Simulation summary

formula & symmetry & method & remark & mixing enthalpy with respect to P$\bar{3}$m1 Cu$_{3}$Ru$_{3}$Ir$_{2}$ and P$\bar{3}$m1 Cu$_{3}$Ru$_{3}$Nb$_{2}$ [meV atom⁻¹] \\
\hline
Cu3Ru3NbIr & P3m1 & OFR2 & doubtful: it includes the strain energy of another functional's geometry & 18.06 \\